formula  system  method  remark  d(F–H) at the transition state for the bond being cleaved [Å]  TS imaginary mode frequency with a frozen slab (absolute value) [cm⁻¹]  net atomic Bader charges summed over the adsorbate in the transition state [e]  zero-point energy contribution to the forward activation barrier [eV]
the reaction HF* → F* + H* on Si-terminated tetragonal MoSi2(112) precovered with 16.9 F per nm²  1.24 nm² cell  rev-vdW-DF2  the layer has a lower arrangement that the search missed; the barrier may be too high, as the path starts above the reactants' lowest state; the surface itself rearranges; the layer rearranges into a higher form than its reference, and a lower one may exist; may include a further rebuilding of the surface  1.15  821  -0.38  -0.12